Ag2Li2Ta3NbO12 (space group R3), +0.8% biaxial strain in the (0001) plane | PET-OMat-S (machine-learned potential) | volume 12.0 Å³ per atom
Al4O5 (space group Cmcm, No. 63), on the lattice of Fe4O5 | HSE06 | calculated band gap 1.25 eV
GeZr2O6 (space group C2, No. 5) | PBE | mean distance from the Zr site to its 4 nearest neighbours 1.964 Å
Bi2S2Te (space group I4/mmm, No. 139), at 2 GPa | PBE (remark: doubtful) | density of states within about 0.2 eV of the Fermi level 0.131 states/eV per atom
Cu2CdSn (space group P-6m2) | PBE | density of states within about 0.2 eV of the Fermi level 0.469 states/eV per atom | mean Fermi velocity 9.458 10⁵ m/s
zinc-blende SiGe (space group F-43m) | GFN1-xTB (tight binding) | bulk modulus 76 GPa
ordered InTe0.5S0.5 (space group Fmmm, No. 69), +2% biaxial strain in the (100) plane | PBE | volume 31.9 Å³ per atom
wurtzite SiC, started as wurtzite | non-SCC DFTB (tight binding) | energy relative to the P3m1 structure 9.37 meV/atom
Hf2ZrNbO8 (space group Pmm2) | PBEsol | volume 10.8 Å³ per atom
zinc-blende GaBi, on the lattice of GaSb | vdW-DF-C09 (remark: without LO-TO splitting) | highest zone-center phonon 215 cm⁻¹
Cu2ScGaO4 (space group P-3m1) | PBE | volume 12.2 Å³ per atom
Mn3GaN (space group Pm-3m, No. 221) | PBE | lowest optical phonon at the zone centre (negative if imaginary) 179.6 cm⁻¹
WRu (space group P4/mmm) | PET-OMat-S (machine-learned potential) | lowest optical phonon at the zone centre (negative if imaginary) 135.6 cm⁻¹
Ni2GeSi (space group Pmc21) | PBEsol | density of states within about 0.2 eV of the Fermi level 0.306 states/eV per atom
Cd4PTe2Br (space group Pmm2), +2.4% uniaxial strain along [100] | PW91 | calculated band gap 0.37 eV
AlNbC2 (space group P6_3mc, No. 186) | PBEsol | lowest optical phonon at the zone centre (negative if imaginary) 102.0 cm⁻¹